Calculated properties

When Ag substituting for Al at the Σ3 (112)[1-10] symmetric tilt grain boundary in CsCl-type RuAl (one solute atom per 0.87 nm²) is calculated with DFT-r2SCAN (remark: not checked against measurements; a lower, rearranged form isn't counted; the host has moments that may be an artifact), the solute segregation energy to the energetically preferred site from a substitutional site in bulk RuAl (negative if bound) is -0.63 eV.